Simulation summary

compound & system & functional & remark & 0 K thermochemical threshold energy [eV] \\
\hline
the gas-phase dissociative electron attachment e⁻ + HfCl3(OSiH3) → HfCl3⁻ + SiH3O & - & ωB97M-V//ωB97X-D3(BJ) & not checked against measurements & 4.74 \\
dissociative electron attachment to gas-phase ZrFCl$_{2}$ yielding F⁻ and ZrCl$_{2}$ & - & CCSD(T)//ωB97X-D3(BJ) & not checked against measurements & 3.53 \\
gas-phase negative-ion formation process TiO + e⁻ → O⁻ + Ti & - & B2GP-PLYP-D3(BJ)//ωB97X-D3(BJ) & not checked against measurements; a ground state's spin is unsure & 5.48 \\
gas-phase DEA reaction WSCl$_{3}$ + e⁻ → WSCl$_{2}$⁻ + Cl & - & ωB97M-V//ωB97X-D3(BJ) & not checked against measurements; a ground state's spin is unsure & 1.66 \\
gas-phase dissociative ionization e⁻ + SiH2=NH → SiH2 + NH⁺ + 2 e⁻ & parent molecule: silanimine & PBE0-D3(BJ)//ωB97X-D3(BJ) & not checked against measurements; a ground state's spin is unsure & 18.28 \\
the gas-phase ion-pair formation e⁻ + HSCH2CH2SH → CH2CH2SH⁺ (rearranged) + SH⁻ + e⁻ & parent molecule: 1,2-ethanedithiol & B2GP-PLYP-D3(BJ)//ωB97X-D3(BJ) & not checked against measurements & 7.55 \\
the gas-phase dissociative electron attachment e⁻ + HOF → OH⁻ + F & - & ωB97M-V//ωB97X-D3(BJ) & not checked against measurements & 0.34 \\
gas-phase DEA reaction BeF$_{2}$ + e⁻ → BeF⁻ + F & - & PBE0-D3(BJ)//ωB97X-D3(BJ) & not checked against measurements & 5.94 \\
gas-phase S⁺ formation via e⁻ + BaS → Ba + S⁺ + 2e⁻ & - & CCSD(T)//ωB97X-D3(BJ) & not checked against measurements & 14.48 \\
gas-phase ion-pair formation e⁻ + HfPh(OMe)3 → Hf(OMe)3⁺ + Ph⁻ + e⁻ & - & PBE0-D3(BJ)//ωB97X-D3(BJ) & not checked against measurements & 8.77 \\
gas-phase ion-pair formation e⁻ + Al(EtCp)Me2 → Al(EtCp)Me⁺ + CH3⁻ + e⁻ & - & B2GP-PLYP-D3(BJ)//ωB97X-D3(BJ) & not checked against measurements & 8.13 \\
reaction GaH$_{2}$(AsH$_{3}$)(g) + e⁻ → GaH(AsH$_{3}$)⁺(g) + H⁻(g) + e⁻ & - & ωB97M-V//ωB97X-D3(BJ) & not checked against measurements & 8.45 \\
dissociative electron attachment to gas-phase AsFBr$_{2}$ yielding Br⁻ and AsFBr & - & CCSD(T)//ωB97X-D3(BJ) & not checked against measurements & -0.61 \\
gas-phase dissociative electron attachment e⁻ + BH(NEtMe) → BH⁻ + NEtMe & - & CCSD(T)//ωB97X-D3(BJ) & not checked against measurements & 4.41 \\
gas-phase dissociative electron attachment e⁻ + CH3C≡CH → C2H + CH3⁻ & parent molecule: propyne & CCSD(T)//ωB97X-D3(BJ) & not checked against measurements & 5.33 \\
dissociative electron attachment to gas-phase BiI$_{2}$ yielding I⁻ and BiI & - & PBE0-D3(BJ)//ωB97X-D3(BJ) & not checked against measurements & -1.17 \\
electron-impact ion-pair formation from gas-phase SiF$_{2}$(NH$_{2}$) yielding SiF$_{2}$⁺ and NH$_{2}$⁻ & - & CCSD(T)//ωB97X-D3(BJ) & not checked against measurements & 12.57 \\
dissociative electron attachment to gas-phase BiI$_{3}$ yielding I⁻ and BiI$_{2}$ & - & r2SCAN-D4//ωB97X-D3(BJ) & not checked against measurements & -1.08 \\
gas-phase ion-pair formation e⁻ + TiF(NMe2) → Ti(NMe2)⁺ + F⁻ + e⁻ & - & ωB97M-V//ωB97X-D3(BJ) & not checked against measurements & 8.98 \\
gas-phase DEA reaction SnHF$_{2}$ + e⁻ → SnF$_{2}$⁻ + H & - & r2SCAN-D4//ωB97X-D3(BJ) & not checked against measurements & -0.22 \\
gas-phase dissociative ionization e⁻ + SeMe(iPr) → Se(iPr) + CH3⁺ + 2 e⁻ & - & r2SCAN-D4//ωB97X-D3(BJ) & not checked against measurements & 12.61 \\
gas-phase dissociative ionization e⁻ + In(allyl)3 → In(allyl)2 + allyl⁺ + 2 e⁻ & - & B2GP-PLYP-D3(BJ)//ωB97X-D3(BJ) & not checked against measurements & 9.88 \\
gas-phase dissociative ionization e⁻ + (SiMeCl2)2 → CH3SiCl2SiCl2 + CH3⁺ + 2 e⁻ & parent molecule: 1,1,2,2-tetrachloro-1,2-dimethyldisilane & ωB97M-V//ωB97X-D3(BJ) & not checked against measurements & 13.61 \\
the gas-phase dissociative ionization e⁻ + CHClBr → CHCl + Br⁺ + 2 e⁻ & - & CCSD(T)//ωB97X-D3(BJ) & not checked against measurements; a ground state's spin is unsure; spin-contaminated & 14.59 \\